alpha-elemental tin, uniaxial [111] strain of +3%, laterally clamped | r2SCAN | average DOS within approximately ±0.2 eV of the Fermi level 0.044 states/eV per atom
ordered W0.25Mo0.75 (P2/m, no. 10) | PET-OMat-S (machine-learned potential) | compression modulus 259 GPa
Ge7C (P-43m) | PBEsol (remark: without LO-TO splitting) | highest Γ-point phonon frequency 504 cm⁻¹
CsNa7Fe2O6 (C2/m) | PBE+U | magnetic moment 0.50 μ_B/atom
ordered In0.8Al0.2N (C2/m, no. 12), (001) biaxial strain, ε = +1% | PBEsol | mean atomic volume 11.9 Å³ per atom
InOBr (indium oxide bromide) (Pmmn, no. 59), +1.5% axial strain in the [010] direction | LDA | theoretical lowest direct bandgap 1.917 eV
RuNi (C2/m, no. 12) | PBEsol | density ρ 11.12 g/cc | average nearest-neighbor distance 2.522 Å | unit cell dimension a 8.543 Å | b lattice parameter 2.592 Å | lattice constant c 4.382 Å | β (conventional cell) 100.5 deg
ZrW2MoN4 (P3m1, no. 156), uniaxial [11-20] strain of +3%, laterally clamped | r2SCAN (remark: doubtful) | E_strain 15.37 meV per atom
ordered In0.5Ga0.5N (P3m1, no. 156) | r2SCAN (remark: without LO-TO splitting) | highest Γ-point phonon frequency 663 cm⁻¹
NbWO5 (Amm2, no. 38) | SevenNet-0 (machine-learned potential) | mean atomic volume 14.3 Å³ per atom
cubic Laves phase LaNi2, (001) biaxial strain, ε = -1.5% | PBE (remark: without LO-TO splitting) | highest Γ-point phonon frequency 218 cm⁻¹
Pr6Ni6P17 (I-43m, no. 217) | PBE | mean atomic volume 17.9 Å³ per atom
Sr2AlTaTe6 (C2/m) | r2SCAN | theoretical band gap 0.00 eV
Ti2IrPtSi4 (Pm, no. 6), (100) biaxial strain, ε = +3% | LDA | average DOS within approximately ±0.2 eV of the Fermi level 0.521 states/eV per atom | E_strain 22.35 meV per atom | mean in-plane stress σ∥ (positive = tensile) 8.120 GPa
Cu2AlInTe4 (I-4) | PET-OMat-S (machine-learned potential) | compression modulus 46 GPa
MgAu2SnSe4 (C2/m, no. 12) | PBEsol | mean atomic volume 22.6 Å³ per atom